DFT results

[r²SCAN] wurtzite gallium nitride, vacancy on the nitrogen sublattice, ground-state structure at each charge state q (remark: not checked against measurements): P_min (q = 0), lowest principal value of the elastic dipole tensor Pij (P > 0 for expansion) = -6.2 eV, intermediate principal elastic dipole component, charge 0 (sign convention: positive = expansive) = -3.8 eV, highest principal component of the elastic dipole tensor, P_max (charge state 0, positive for expansion of the host) = 4.1 eV
[r²SCAN] In-Ga-Zn oxide (amorphous, 2:1:1 metal atomic ratio), O atom (neighbours Ga at 1.88 Å (which has 3 O), Ga at 2.03 Å (5 O), Zn at 2.18 Å (3 O), In at 2.23 Å (5 O); 2.46 Å from the defect) at an O vacancy holding one H (charge -1; as H on metal; the missing O was bonded to 2 Ga and 1 Zn; nearest metals Ga at 1.7 Å, Ga at 1.9 Å, Zn at 2.4 Å, Ga at 2.6 Å and Ga at 3.7 Å) (remark: not checked against measurements; a learned potential made the glass; the structure isn't a minimum in HSE06; metals trap two of the electrons, and in HSE06 such forms are almost never as stable as charge +1; without the cell's charged background, about 0.2 eV higher per unit of positive charge; with the core hole its sign may differ): ΔEB(O 1s, initial state) with respect to the pristine-film O average = 0.74 eV, change in the atom's initial-state O 1s binding energy on introducing the defect = 0.39 eV
[rev-vdW-DF2] amorphous SiO2 with 4.1 OH per nm², band of the Si-H stretch of SiH3 bonded to O (the lower in wavenumber of 2 such; one mode per cell) at the reacting site after the step O-H* + SiH3(NiPr2) → O-SiH3* + HNiPr2, 1.5 nm² cell (remark: such values missed their lab check in r2SCAN+rVV10; one small patch, and a learned potential made the glass; the product may have lower forms): ν̃_harm = 2093 cm^-1
[CCSD(T)//ωB97X-D3(BJ)] reaction FeCl(CO)(g) → FeCl(g) + CO(g) (remark: not checked against measurements; a ground state's spin is unsure): bond dissociation energy (BDE) at 0 K = 1.56 eV